Simulation summary

K<sub>3</sub>Fe(PO<sub>4</sub>)<sub>2</sub> (P-3m1)
functional: r²SCAN+U
avg. Bader vol. (K): 18.1 Å³
avg. Bader vol. (Fe): 7.5 Å³
avg. Bader vol. (P): 2.7 Å³
avg. Bader vol. (O): 15.2 Å³

La<sub>2</sub>Sc<sub>2</sub>Sb<sub>2</sub>P (I4/mmm)
functional: r²SCAN+rVV10
minimum scandium–phosphorus bond distance d<sub>min</sub>: 2.41 angstrom
minimum lanthanum–phosphorus bond distance d<sub>min</sub>: 2.84 angstrom
minimum scandium–antimony bond distance d<sub>min</sub>: 3.22 angstrom